Calculations on a Zn atom (bonded to 4 O; 3.90 Å from the defect) at an O vacancy (charge 0; the missing O was bonded to 4 Zn; nearest metals Zn at 1.5 Å, Zn at 1.5 Å, Zn at 1.9 Å, Zn at 2.4 Å and Zn at 3.4 Å) in a-GaZnO (Ga:Zn = 1:5) with r²SCAN (remark: such values missed their lab check; a learned potential made the glass) yield a C_Q (e²qQ/h) of ⁶⁷Zn of -17.5 MHz and an electric-field-gradient (EFG) asymmetry η of 0.63. Calculations on a Zn atom (bonded to 5 O at 1.97 to 2.30 Å) in amorphous Ga-Zn oxide (Ga:Zn = 1:2) (defect-free, quenched sample 5) with r²SCAN with semicore states (remark: such values missed their lab check; a learned potential made the glass) yield a C_Q (e²qQ/h) of ⁶⁷Zn of -15.4 MHz. Calculations on a Zn atom (bonded to 3 O; to 4 O without the defect; 2.89 Å from the defect) at an O vacancy with one H 3.9 Å away (charge -1; as H on metal; the missing O was bonded to 1 In and 3 Zn; the metals nearest to the vacant site are Zn at 1.5 Å, Zn at 1.7 Å, Zn at 1.8 Å, Zn at 2.6 Å and Zn at 2.9 Å) in a-InZnO (In:Zn = 1:3) with LAK on r²SCAN geometries (remark: such values missed their lab check; a learned potential made the glass; metals trap two of the electrons, and in HSE06 such forms are almost never as stable as charge +1) yield a C_Q (e²qQ/h) of ⁶⁷Zn of 46.7 MHz. With HSE06 on r²SCAN geometries, we obtain for a Zn atom (bonded to 5 O; 3.85 Å from the defect) at an O vacancy (charge +2; the missing O was bonded to 3 Ga; nearest metals Ga at 1.9 Å, Ga at 2.8 Å, Ga at 2.9 Å, Ga at 3.1 Å and Ga at 3.6 Å) in a-GaZnO (Ga:Zn = 5:1) (remark: such values missed their lab check; a learned potential made the glass; includes a lasting rearrangement of the glass) a C_Q (e²qQ/h) of ⁶⁷Zn of 22.0 MHz. With r²SCAN with semicore states, we obtain for a Zn atom (bonded to 4 O at 2.00 to 2.07 Å) in amorphous indium gallium zinc oxide with an atomic ratio of In:Ga:Zn = 3:1:1 (pristine structure from quench run 5) (remark: such values missed their lab check; a learned potential made the glass) a C_Q (e²qQ/h) of ⁶⁷Zn of 10.0 MHz. Calculations on a Zn atom (bonded to 4 O at 1.98 to 1.99 Å) in a-InZnO (In:Zn = 1:2) (pristine structure from quench run 7) with r²SCAN with semicore states (remark: such values missed their lab check; a learned potential made the glass; the sign means little, as η is near 1) yield a C_Q (e²qQ/h) of ⁶⁷Zn of 12.7 MHz. With r²SCAN, we obtain for a Zn atom (bonded to 4 O and 1 H; to 4 O without the defect; 1.96 Å from the defect) at an O vacancy holding one H (charge -1; as H on metal; the missing O was bonded to 2 In, 1 Ga and 1 Zn; nearest metals In at 1.8 Å, In at 2.2 Å, Ga at 2.4 Å, Zn at 2.8 Å and Zn at 3.4 Å) in amorphous indium gallium zinc oxide with an atomic ratio of In:Ga:Zn = 2:1:3 (remark: such values missed their lab check; a learned potential made the glass; it may ionize in a larger cell; metals trap two of the electrons, and in HSE06 such forms are almost never as stable as charge +1; includes a lasting rearrangement of the glass) a C_Q (e²qQ/h) of ⁶⁷Zn of -29.8 MHz and an electric-field-gradient (EFG) asymmetry η of 0.51. With r²SCAN with semicore states, we obtain for a Zn atom (bonded to 4 O at 1.94 to 2.02 Å) (the lower in coupling of 2 such) in a-InZnO (In:Zn = 1:5) (pristine structure from quench run 4) (remark: such values missed their lab check; a learned potential made the glass) a C_Q (e²qQ/h) of ⁶⁷Zn of -13.6 MHz.